Calculated properties

Q: What does LDA give for NbAlBa2O6 in P4/mmm?
A: The mean electron effective mass is 0.40 m_e.